First-principles data

## rhombohedral Pt<sub>2</sub>AgCu<sub>4</sub> intermetallic (R3m), (11-20) slab, 6.7 Å slab
r2SCAN+D3(BJ) results
surface energy: 2.24 J/m2

## tetragonal Ta<sub>2</sub>RuPt intermetallic (I4/mmm), (100) slab, 8.1 Å slab
HISS+SOC results
remark: doubtful: it includes the strain energy of another functional's geometry
surface energy: 3.27 J/m2

## orthorhombic AuCu<sub>3</sub>In intermetallic (Imma), (001) slab, 19.1 Å slab
LDA results
remark: doubtful: it includes the strain energy of another functional's geometry
surface energy: 1.74 J/m2

## trigonal cesium rubidium zinc phosphide (CsRbZn<sub>2</sub>P<sub>2</sub>) (P-3m1), (11-20) slab, 6.1 Å slab
HSE06 results
surface energy: 0.40 J/m2

## trigonal RhAuSn<sub>2</sub> intermetallic (P-3m1), (11-20) slab, 10.4 Å slab
r²SCAN results
surface energy: 1.05 J/m2

## Na6OTe2 (P-3m1), (10-10) surface, 17.6 Å film
r2SCAN+D4 results
surface energy: 0.46 J/m2

## monoclinic CoNi<sub>2</sub>Sn<sub>4</sub> intermetallic (C2/m), (001) slab, 10.0 Å slab
r2SCAN+rVV10 results
remark: doubtful: it includes the strain energy of another functional's geometry
surface energy: 1.15 J/m2

## monoclinic rhodium silver telluride (RhAgTe<sub>4</sub>) (P2/m), (100) slab, 10.2 Å slab
HSE06 results
remark: doubtful: it includes the strain energy of another functional's geometry
surface energy: 0.29 J/m2

## LaCuAlSi2 (I-4m2), (100) surface, 8.1 Å film
mBEEF results
remark: doubtful: it includes the strain energy of another functional's geometry
surface energy: 1.04 J/m2

## monoclinic titanium vanadium silicide (TiVSi<sub>4</sub>) (C2/m), (001) slab, 7.1 Å slab
r2SCAN+rVV10 results
surface energy: 1.65 J/m2

## rhombohedral SrMg<sub>2</sub>Pt intermetallic (R3m), (11-20) slab, 13.8 Å slab
r²SCAN results
surface energy: 0.75 J/m2

## tetragonal lanthanum cobalt telluride (La<sub>4</sub>CoTe<sub>2</sub>) (I4/mmm), (100) slab, 7.3 Å slab
PET-OMat-S (machine-learned potential) results
surface energy: 0.41 J/m2

## trigonal TiTa<sub>2</sub>Mo<sub>6</sub> intermetallic (P-31m), (11-20) slab, 7.7 Å slab
BEEF-vdW results
remark: doubtful: it includes the strain energy of another functional's geometry
surface energy: 2.99 J/m2

## MgZn4O5 (Immm), (010) surface, 8.5 Å film
r2SCAN+D3(BJ) results
surface energy: 1.16 J/m2

## tetragonal Sc<sub>3</sub>Ru<sub>2</sub>Au intermetallic (P4/mmm), (101) slab, 12.3 Å slab
optB88-vdW results
remark: doubtful: it includes the strain energy of another functional's geometry
surface energy: 2.18 J/m2

## monoclinic lithium iron tin oxide (LiFeSn<sub>2</sub>O<sub>6</sub>) (C2/c), (001) slab, 11.0 Å slab
r2SCAN+rVV10 results
remark: not the ground state; doubtful: it includes the strain energy of another functional's geometry
surface energy: 1.38 J/m2

## tetragonal LaSc<sub>2</sub>Al<sub>3</sub> intermetallic (P4/mmm), (110) slab, 7.3 Å slab
HSE12s+SOC results
remark: doubtful: it includes the strain energy of another functional's geometry
surface energy: 1.19 J/m2

## orthorhombic barium magnesium tin arsenide (BaMgSnAs<sub>2</sub>) (Cmc2<sub>1</sub>), (100) slab, 9.1 Å slab
PET-OMat-S (machine-learned potential) results
surface energy: 0.47 J/m2

## orthorhombic Au<sub>3</sub>In<sub>2</sub>Bi intermetallic (Cmcm), (010) slab, 3.8 Å slab
r²SCAN results
remark: doubtful: it includes the strain energy of another functional's geometry
surface energy: 0.59 J/m2

## rhombohedral YScPd<sub>4</sub>Sn<sub>2</sub> intermetallic (R-3m), (11-20) slab, 4.6 Å slab
PBEsol results
surface energy: 1.17 J/m2

## monoclinic barium zinc germanide (Ba<sub>3</sub>Zn<sub>4</sub>Ge<sub>2</sub>) (C2/m), (110) slab, 12.4 Å slab
HISS results
remark: doubtful: it includes the strain energy of another functional's geometry
surface energy: 0.77 J/m2

## tetragonal calcium aluminum silicide (CaAlSi) (I4<sub>1</sub>md), (100) slab, 8.4 Å slab
BEEF-vdW results
remark: doubtful: it includes the strain energy of another functional's geometry
surface energy: 0.96 J/m2

## triclinic tin mercury sulfide (SnHgS<sub>2</sub>) (P-1), (100) slab, 7.5 Å slab
r²SCAN results
surface energy: 0.22 J/m2

## tetragonal AgSn<sub>4</sub> intermetallic (P4/nbm), (101) slab, 4.4 Å slab
HSE06 results
remark: doubtful: it includes the strain energy of another functional's geometry
surface energy: 0.41 J/m2

## tetragonal BaIr<sub>2</sub>Sn<sub>2</sub> intermetallic (I4/mmm), (101) slab, 8.3 Å slab
PBEsol results
surface energy: 1.02 J/m2

## MgLa2Y (C2/m), (100) surface, 13.1 Å film
r2SCAN+SOC results
remark: doubtful: it includes the strain energy of another functional's geometry
surface energy: 0.82 J/m2

## orthorhombic Pt<sub>3</sub>Ni<sub>7</sub> intermetallic (Pmm2), (110) slab, 8.4 Å slab
EAM (force field) results
surface energy: 2.05 J/m2

## tetragonal hafnium zirconium silicide (HfZrSi<sub>2</sub>) (P4/mmm), (110) slab, 10.6 Å slab
r²SCAN results
surface energy: 1.08 J/m2

## monoclinic Y<sub>2</sub>CuAl<sub>3</sub> intermetallic (Cm), (010) slab, 6.6 Å slab
r2SCAN+SOC results
surface energy: 1.41 J/m2

## monoclinic Au<sub>4</sub>Sn<sub>2</sub>Bi<sub>3</sub> intermetallic (C2/m), (010) slab, 6.3 Å slab
r²SCAN results
surface energy: 0.55 J/m2

## rhombohedral lanthanum copper aluminum silicide (La<sub>2</sub>CuAl<sub>6</sub>Si<sub>4</sub>) (R-3m), (10-11) slab, 7.2 Å slab
HSE06 results
remark: doubtful: it includes the strain energy of another functional's geometry
surface energy: 1.17 J/m2

## orthorhombic tantalum niobium nitride (TaNbN<sub>2</sub>) (Imm2), (100) slab, 4.3 Å slab
PBEsol results
surface energy: 3.79 J/m2